According to PET-OMat-S (machine-learned potential), a Co(311) slab in Fm-3m (13.8 Å film) has a surface formation energy of 2.60 J/m2. In experiments on Co (Fm-3m), the mean surface energy is 2.282 J/m² (high temperature, near melting point).
At the vdW-DF-cx level, a two-dimensional structure of MoSSe in P-3m1 (2 layers) shows a theoretical minimum direct energy gap of 1.071 eV.